Within DFT (r2SCAN), Na2Gd2Ti3O10 (I4/mmm) is found to have a theoretical density of 5.40 g/cm^3, an energy relative to the most stable decomposition products of 77 meV atom⁻¹ and an atomization energy per atom of 6.31 eV atom⁻¹.